Computed values

r2SCAN predicts that Hf₃S (No. 63) has a magnetic moment per atom of 0.00 μB/atom.
r2SCAN predicts that the (101̄2) surface of LaZr₂N₃ (No. 164) has a work function φ of 1.83 eV.
HSE06 predicts that B₅C₂N₅ (No. 13) has a computed Eg of 1.99 eV.
r2SCAN+rVV10 predicts that LiIr₂Te₄ (No. 164) has a crystallographic density Dx of 9.52 g/cm3, a cohesive energy of 4.31 eV/atom and a Fermi-level density of states of 0.201 per eV per atom.
r2SCAN gives Cs₃Ta₂As₄O₁₂Cl (No. 147) a crystallographic density Dx of 4.68 g/cm3 and a cohesive energy of 4.99 eV/atom.
r2SCAN predicts that the (105) surface of CaNi₂As₂ (No. 139) (spin-unpolarized) has a work function φ of 3.50 eV.
r2SCAN gives La₂ScZrNi₄ (No. 25) a modulus of rigidity (G) of 25 GPa and a tensile modulus of 65 GPa.
HSE06 gives LaLuI₆ (No. 146) an E_f of -1.65 eV/atom.
PBEsol predicts that MgZr₂MoN₄ (No. 119) has a cell volume per atom of 10.8 Å³/atom.
r2SCAN predicts that the (021) surface of Ba5Nb2O9(O2) (Cmcm) has an E_surf of 0.83 J m-2.
r2SCAN gives IrPd₂₀AgGe₈Te₆ (No. 8) a cell volume per atom of 17.7 Å³/atom.
r2SCAN predicts that the (012) surface of Sr₂MnO₃ (No. 62) (remark: on (012), next to Mn) has a r2SCAN final-state (FS) energy of H₂ split into neighbouring adsorbates of 0.29 eV.
r2SCAN+rVV10 predicts that CuCl2 (Pnnm) has a modulus of rigidity (G) of 14 GPa and a tensile modulus of 36 GPa.
r2SCAN gives a neutral vacancy on the S sublattice (V_S) in NaBa₃SiS₃ (No. 217) a net moment change per monovacancy (ΔM_vac) of 0.67 μ_B.
r2SCAN+rVV10 gives the (0001) surface of AcCu₃ (No. 147) an E_surf of 0.63 J m-2.
HSE06 gives EuSc₂₂HfTe₁₂Se₂₄ (No. 25) a computed Eg of 1.00 eV.
r2SCAN predicts that TlBiS₂ (No. 227) has an E_f of -0.47 eV/atom.
r2SCAN predicts that Hf2Co3Ga (P63/mmc) has a magnetic moment per atom of 0.00 μB/atom.
r2SCAN+rVV10 gives Ra₂InSb₂F (No. 115) an E_f of -1.60 eV/atom.
r2SCAN gives Hf2AuB3 (Cmcm) an E_f of -0.89 eV/atom.
the study of adsorption in HSE06+D4 (starting from r2SCAN's structures) gives the (120) surface of AgCuZnSiS4 (P21/c) a CO adsorption energy (HSE06+D4) of -0.66 eV.
r2SCAN predicts that the (116) surface of Mn₂Ni₃Ga (No. 139) has a work function φ of 4.65 eV.
r2SCAN gives In₄Nb₇Mo₅O₂₄ (No. 6) an E_f of -2.18 eV/atom.
r2SCAN+rVV10 gives Sr₈B₇O₂N₁₁S₄ (No. 5) a modulus of rigidity (G) of 33 GPa and a tensile modulus of 83 GPa.
r2SCAN+rVV10 predicts that HgCd₄ZnTe₂Se₄ (No. 5) has a K0 of 52 GPa.
PBEsol, for its lowest face gives Rb₂Nb₄₀Sb₁₁Te₄I₂ (No. 44) a specific surface energy of 0.03 J m-2 and a work function of 4.56 eV.
In the lab, NbP (tetragonal, I41md) shows a density of 6.5 g/cm³ (298 K). r2SCAN gives NbP (No. 187) a crystallographic density Dx of 6.42 g/cm3, a ΔE vs. competing phases of 11 meV atom⁻¹, a cohesive energy of 6.01 eV/atom and a Fermi-level density of states of 0.19 per eV per atom.
r2SCAN gives the (001) surface of YCuSe₂ (No. 62) an E_surf of 0.42 J m-2.
HSE06 gives MnGa₂AlO₆ (No. 2) a cell volume per atom of 10.4 Å³/atom.
r2SCAN+rVV10 predicts that the (112) surface of BaSr4Te5 (I4/mmm) has an E_surf of 0.49 J m-2.
r2SCAN predicts that Lu₁₅Co₁₆Ni₁₇ (No. 216) has a crystallographic density Dx of 11.00 g/cm3, a ΔE vs. competing phases of 35 meV atom⁻¹, a cohesive energy of 4.88 eV/atom and a Fermi-level density of states of 0.64 per eV per atom.
HSE06 gives AlOF (No. 62) a computed lowest direct bandgap of 7.84 eV.